{"compound": "triclinic In2 Se5 Sn1", "space_group": "P1", "method": "r2SCAN+rVV10", "hole eff. mass (13° from [11−1]) [m₀]": 0.38, "hole eff. mass (22° from [1−1−1]) [m₀]": 2.3, "hole eff. mass (19° from [1−11]) [m₀]": 4.9}